Computed values

With HSE06, we obtain for V_As+O near the interface of Al$_{2}$O$_{3}$ and As-terminated In$_{0.5}$Ga$_{0.5}$As(001) (1.1 Å inside the In$_{0.5}$Ga$_{0.5}$As from interface 1, where its top As-terminated (001) surface meets Al$_{2}$O$_{3}$) (remark: one site in one model; one charge is only metastable; includes a wider rearrangement of the stack; this method missed its lab check) an E(0/-1) − E$_{V}$, with E$_{V}$ of In$_{0.5}$Ga$_{0.5}$As of -0.39 eV.